| crystal | space group | theory | formation energy [eV per atom] | experiment |
|---|---|---|---|---|
| CuSe2Br | P21/c | r²SCAN+rVV10 | -0.24 | - |
| Na3MgP | P4/nmm | r²SCAN+rVV10 | -0.41 | - |
| zirconium(III) chloride | P63/mcm | PBE | -1.82 | ZrCl3 (phase not stated): formation enthalpy = -179 kcal/mol (single crystal, 298.15 K) |
| NaCoBeH6 | P3m1 | r²SCAN | -0.20 | - |
| GdTa3H8 | Pm-3m | r²SCAN | -0.21 | - |
| TiOF2 | P4/mmm | r²SCAN | -3.46 | - |
| Y2SiO4(CO3) | P-1 | r²SCAN | -3.11 | - |
| Ra2AcTaO6 | R-3 | HSE06 | -3.07 | - |
| RbSrIrH6 | F-43m | r²SCAN | -0.60 | - |
| MgIn | Pm-3m | r²SCAN | -0.10 | - |
| rhombohedral NaAsF6 | R-3 | r²SCAN | -2.58 | - |
| CuBeSi | P4/nmm | r²SCAN | 0.11 | - |
| double perovskite Ba2MgMoO6 | - | r²SCAN+U | -2.87 | - |
| KNaLiP | P-3m1 | r²SCAN | -0.52 | - |
| TlCrSe2 | R3m | r²SCAN | -0.72 | - |
| Rh2FeIn | P4/mmm | r²SCAN | -0.37 | - |
| ZrTi2Pt | P42/mmc | r²SCAN+rVV10 | -0.60 | - |
| Th2Pd3Ge4 | Cmcm | r²SCAN | -0.79 | - |
| monoclinic gallium sesquioxide | - | HSE06 | -1.96 | formation enthalpy = -259.9 kcal/mol (298 K) |
| SrRh2Pb | Fm-3m | r²SCAN | -0.17 | - |
| W(BO3)2 | P-3 | r²SCAN+rVV10 | -2.36 | - |
| SrLaO2 | P4/nmm | r²SCAN | -3.00 | - |
| potassium hexatitanate | C2/m | HSE06 | -3.04 | - |
| Tc2Al2Ge | P-3m1 | r²SCAN | -0.14 | - |
| HfNbS4 | P2/m | r²SCAN | -1.44 | - |
| Sr2ScPd7P3 | I-4m2 | r²SCAN | -0.95 | - |
| Sr2ZnP2 | Pmmn | HSE06 | -1.04 | - |
| Ba2Ge | Pnma | r²SCAN | -0.64 | - |
| Pb3LaTe4 | Pm-3m | r²SCAN+rVV10 | -0.79 | - |
| CaTl2In | P4/mmm | PBEsol | -0.31 | - |
| Cs2GeTeS2 | C2/m | r²SCAN+rVV10 | -1.04 | - |
| Sr2PdAg3 | Cm | r²SCAN | -0.36 | - |